Q: What does PET-OMat-S (machine-learned potential) give for CoPd2Ni2 (space group I4mm)?
A: The ΔEf is 0.0 eV atom⁻¹.

Q: What does HSE06 give for Mo3 Pd5 (space group No. 25)?
A: The ΔEf is 0.0 eV atom⁻¹.

Task: estimate the BEEF-vdW result for N1 Nb1 Ta1 (space group No. 129).
Answer: elastic constant C33 367.4 GPa, elastic constant C44 91.29 GPa, ν_VRH 0.313, longitudinal sound velocity vl (polycrystalline) 5.747 km/s, polycrystalline transverse sound velocity 3.001 km/s and Debye temperature from elastic constants 422.0 K

Task: estimate the LDA result for β-tetrathiafulvalene (C₆H₄S₄).
Answer: theoretical smallest valence-to-conduction band gap at the same k-point 1.623 eV